orthorhombic Al2ZnPt5 in Cmmm, No. 65 was studied in SevenNet-l3i5 (machine-learned potential), where its volume equals 14.8 Å³/atom. orthorhombic TiGe in Pnma, No. 62 was studied in WC, where its density of states within about 0.2 eV of the Fermi level equals 0.320 states/eV per atom.